First-principles data

Compound & Case & Theory & Remark & log10 of the first-order pre-exponential factor for reaction of the adsorbed species in s⁻¹ at 250 °C & log10(k/s⁻¹) from the adsorbed state at 250 °C \\
\hline
W(110), with half a layer of O in threefold hollows (2×1) & reaction Hf(NMe2)4 → Hf(NMe2)3* + NMe2* (Hf(NMe2)4 = tetrakis(dimethylamido)hafnium) at a full inhibitor layer of aniline (bound by aniline → C6H6N* + ½ H2; 3.5 per nm²), less one molecule per cell,, 1.70 nm² cell, gas at 10 Pa & transition-state theory on r²SCAN+rVV10 & not checked against measurements; from a constrained structure, not a true saddle; with estimated vibrations & 8.1 & -2.6 \\